Crystal, Space group, System, Theory, Remark, Result, lab value
HgS (101) surface, "P42/mnm, no. 136", 14.4 Å film, r2SCAN-L, -, ionisation energy 5.8 eV, HgS (phase not stated): ionisation energy 5.9 eV (photoelectric threshold)
NbRhSb, F-43m, "(110) surface, 10.9 Å film", DFT (PBEsol), -, total magnetic moment per atom 0.0 μB per atom, -
Sr2TeBr2, "R-3m, no. 166", -, HSEsol+SOC, -, calculated energy band gap 3.4 eV, -
In2GaAl3N6, "Pm, no. 6", "Sn_Al (site 3 of 3), 1 in 6", hybrid DFT (HSE06), -, calculated max. energy gap near EF 1.802 eV; calculated energy of the lowest unoccupied state relative to the highest occupied state 0.000 eV, -
LaCu6In6, C2/m, "Mn substituting for Cu (site 1 of 2), 1 in 12", DFT (PBEsol), -, substitutional energy 0.7 eV, -
BaTiS4, "C2/c, no. 15", -, DFT (PBEsol), -, calculated lowest direct bandgap 1.413 eV, -
Mg3Zn4O7, R3, "neutral Mg vacancy, 28-atom cell", DFT (PBEsol), -, net spin magnetic moment per cell 2 μ_B; largest on-site spin moment 0.245 μ_B, -
SrAgCu2Sb2 (10-10) surface, "P-3m1, no. 164", 15.2 Å film, r2SCAN+SOC, -, calculated energy band gap 0.0 eV, -
Sc3GaCN, "P-3m1, no. 164", "Cd_Ga, 1 in 6", BEEF-vdW, doubtful: it includes the strain energy of another functional's geometry, substitutional energy 0.5 eV, -
Y2FeZnC, "P4/mmm, no. 123", "Co_Fe, 1 in 6", SevenNet-l3i5 (machine-learned potential), -, substitutional energy -0.3 eV, -
Cs2KMoCl6, "Fm-3m, no. 225", -, revTPSS, -, hole effective mass mh* harmonically averaged over directions 3.540 mₑ; largest on-site spin moment 2.420 μ_B, -
La5Sn3Br, P63/mcm, "neutral Br vacancy, 36-atom cell", r2SCAN+SOC, -, density of states within about 0.4 eV of the Fermi energy 0.817 states/eV per atom, -
CdZn2S3, R3m, "Sb substituting for Zn (site 1 of 2), 1 in 8", DFT (r2SCAN), -, a-axis lattice constant 3.979 Å; lattice parameter c 29.54 Å; mean dopant–neighbour distance over the 4 closest atoms 2.728 Å; per-atom volume change ΔV/V0 5.095 %, -
Ti2Cu3Al (010) surface, "Cmmm, no. 65", 6.3 Å film, AM05, -, work function 3.4 eV, -
CaIn3Bi2, C2/c, "(001) surface, 17.9 Å film", hybrid DFT (HSE06), "doubtful: the cells may differ in a second way, such as a distortion that only some of them made, so their differences needn't come from the stated change", density of states within about 0.2 eV of the Fermi energy 0.371 states/eV per atom, -
Nb4Mo (110) surface, "I4/m, no. 87", 5.1 Å film, SevenNet-l3i5 (machine-learned potential), -, specific surface energy 2.3 J m-2, -
FrVTe2 (001) surface, "C2/c, no. 15", 8.5 Å film, DFT (PBEsol), -, total magnetic moment per atom 0.5 μB per atom, -
YbFe2Ge2 (100) surface, "I4/mmm, no. 139", 5.8 Å film, hybrid DFT (HSE06), doubtful: the result may owe much to the strain of another method's geometry, total magnetic moment per atom 0.9 μB per atom, -
SbTeCl, -, "neutral Sb vacancy in a sheet, 36-atom cell", DFT (PBEsol), doubtful, work function 5.2 eV, -
Zr4NbPd3, -, "thin (110)-oriented layer, about 7 Å thick, with Pt for the outermost Pd", DFT (r2SCAN), -, calculated energy band gap 0.0 eV, -
TiPt, P4/mmm, "(110) surface, 9.8 Å film", DFT (r2SCAN), -, density of states within about 0.2 eV of the Fermi energy 1.273 states/eV per atom, -
güggenite (MgCu2O3), -, "Bi_Cu, 6.25% Bi", hybrid DFT (HSE06), "doubtful: the cells may differ in a second way, such as a distortion that only some of them made, so their differences needn't come from the stated change", density of states within about 0.4 eV of the Fermi energy 0.204 states/eV per atom, -
Rh2WO6, P42/mnm, -, MS0, -, density of states within about 0.4 eV of the Fermi energy 0.155 states/eV per atom, -
SrZrO3, "C2/m, no. 12", "V_Sr×, 40-atom cell", DFT (PBEsol), doubtful, calculated max. energy gap near EF 3.603 eV, -
La7Pt28Al19Sn2, "P-1, no. 2", middle pair, DFT (r2SCAN), -, shortest Sn–Sn distance 4.257 Å, -
Ca2Zn3Al, P63/mmc, "(10-10) surface, 14.5 Å film", DFT-LDA, -, work function 1.9 eV, -
NbIr, P4/mmm, "(101) surface, 9.1 Å film", rVV10, -, calculated energy band gap 0.0 eV, "bulk NbIr (phase not stated): band gap 0 eV (a metal, no gap)"
ZrPdGe, Pnma, "Ti substituting for Zr, 12.5% Ti", DFT (r2SCAN), -, a-axis lattice constant 6.680 Å; b lattice parameter 3.945 Å; lattice parameter c 7.713 Å; mean dopant–neighbour distance over the 15 closest atoms 3.076 Å; per-atom volume change ΔV/V0 -1.139 %, -
CrV2MoN4, P3m1, -, DFT (r2SCAN), -, density of states within about 0.2 eV of the Fermi energy 0.436 states/eV per atom; Voigt–Reuss–Hill shear modulus 256.9 GPa; Young's modulus E in the Hill approximation 622.6 GPa; elastic stiffness constant C11 644.0 GPa; elastic stiffness constant C12 160.4 GPa; elastic stiffness constant C13 206.0 GPa, -
Mg2AgInSe4, Cm, "(010) surface, 8.5 Å film", DFT (PBEsol), -, specific surface energy 0.4 J m-2, -
HgGa4P4Se, "Cm, no. 8", "As_P (site 1 of 4), 1 in 12", DFT (PBEsol), -, substitutional energy 0.2 eV, -
CaSc2Zn9 (100) surface, "C2/m, no. 12", 8.5 Å film, MACE-MPA-0 (machine-learned potential), -, specific surface energy 1.1 J m-2, -